Calculated properties

When a (11$\bar{2}$0)-oriented film of MnCuGa (~8 Å thick, outermost Cu replaced by Ag) is calculated with HSE06, the theoretical band gap is 0.0 eV.
We ran r²SCAN+SOC on neutral V$_{La}$ in CsCl-type LaTl in Pm$\bar{3}$m (cell size N$_{atoms}$ = 32) and found that its density of states within about 0.4 eV of the Fermi level is 0.801 states/eV per atom.
When Zr$_2$NbSnS$_6$Te$_2$ in Cm is calculated with r²SCAN+D3(BJ), the density is 4.756 g/cm³, the mean distance to the nearest neighbour is 2.567 Å, the lattice constant a is 25.18 Å, the lattice constant b is 3.693 Å, the lattice constant c is 6.546 Å and the β of the conventional cell is 105.1 °.
We ran mBEEF on the (010) surface of Fr2Zn2Te3 in C2/m (4.5 Å film) (remark: doubtful: the cells may differ in a second way, such as a distortion that only some of them made, so their differences needn't come from the stated change) and found that its ionization potential is 4.6 eV.